First-principles data

Pt2Si3 (space group P63/mmc), (0001) surface, 6.0 Å film | r²SCAN | surface energy per unit area: 1.3 J/m^2
ordered Ge0.5Si0.5O2 (space group P-421m), (100) surface, 6.5 Å film | GGA-PBEsol | nearest-neighbor distance averaged over all atoms: 1.772 Å | z_max − z_min of the slab's atomic positions: 6.242 Å | min. internuclear distance: 1.710 Å
OsFeNi2B4 (space group Pm) | GGA-PBE | density: 9.885 g cm⁻³ | nearest-neighbor distance averaged over all atoms: 1.992 Å | cell length a: 4.010 Å | unit-cell edge length b: 3.082 Å | lattice constant c: 5.528 Å | β angle of the conventional unit cell: 91.18 °
ordered Si0.5Ge0.5 (space group P3m1), neutral Ge-on-Si antisite (GeSi) (site 2 of 4), 32-atom cell, Ge-rich | PET-OMat-S (machine-learned potential) | formation energy: 0.0 eV